HSE06 on r2SCAN geometries predicts that a Ga atom (bonded to 5 O; 2.10 Å from the defect) at an O vacancy (charge +2; the missing O was bonded to 1 In, 1 Ga and 2 Zn; nearest metals Zn at 2.0 Å, Ga at 2.1 Å, Zn at 2.1 Å, In at 2.9 Å and Zn at 3.1 Å) in InGaZnO₄ (amorphous, low density, 4.75 g/cm³) (remark: such values missed their lab check; a learned potential made the glass) has a ⁷¹Ga C_Q of 27.7 MHz.
HSE06 on r2SCAN geometries gives a Ga atom (with a share of the trapped electrons; neighbours O at 1.91, 1.92 and 1.95 Å; nearest metal Zn at 2.37 Å; 2.94 Å from the defect) at interstitial H (charge -1; as a hydroxyl; nearest metals Ga at 2.3 Å, Zn at 2.5 Å, Ga at 2.8 Å, Zn at 2.8 Å and Ga at 2.9 Å) in amorphous In-Ga-Zn oxide (In:Ga:Zn = 1:3:2) (remark: such values missed their lab check; a learned potential made the glass; metals trap two of the electrons, and in HSE06 such forms are almost never as stable as charge +1) a ⁷¹Ga C_Q of -27.8 MHz and a η (EFG) of 0.03.
LAK on r2SCAN geometries gives a Ga atom (bonded to 4 O; 2.48 Å from the defect) at interstitial H (charge -1; as a hydroxyl; nearest metals Ga at 2.5 Å, Ga at 2.5 Å, Ga at 2.8 Å, Ga at 3.0 Å and Ga at 3.0 Å) in am-Ga₂O₃ (remark: such values missed their lab check; a learned potential made the glass; metals trap two of the electrons, and in HSE06 such forms are almost never as stable as charge +1; includes a lasting rearrangement of the glass) a ⁷¹Ga C_Q of -11.7 MHz.